DFT results

At the r2SCAN+rVV10 level, the (110) surface of TiRuCoAl (F-43m) (d_slab = 10.4 Å) shows a surface energy per unit area of 3.06 J/m².